{"compound": "Zn2SnGeO6", "space_group": "R3, No. 146", "method": "GGA-PBE", "volume [Å³ per atom]": 10.8}
{"compound": "Sc4Al3N7", "space_group": "R-3m, No. 166", "system": "-4.5% biaxial strain in the (0001) plane", "method": "GGA-PBEsol", "volume [Å³ per atom]": 9.2}